TaTe5 (Cmcm) | r2SCAN+rVV10 | magnetic moment per atom 0.00 μB per atom
monoclinic HgMg2Te3 (Cc), Be_i | the study of a defect (r2SCAN+rVV10, against HSE06's band edges) | defect formation enthalpy at mid-gap E_F under the growth conditions most favourable to the defect 1.86 eV | energy to form the interstitial from its elemental reservoir at a mid-gap Fermi level 1.26 eV
monoclinic Ti8BePb7O24 (Pm) | B3LYP | computed electronic band gap 3.92 eV
Rb2Mn3S4 (Ibam) | HSE06 | computed electronic band gap 3.43 eV